First-principles data

CsPb(CO3)F [P-6m2] | r2SCAN | electron mass (in the ab plane) 1.5 m_e | electron mass (along c) 0.30 m_e
C16H16BrNO4 [Cc] | r2SCAN+rVV10 | electron mass (along c) 6.6 m_e | electron mass (normal to the bc plane) 20 m_e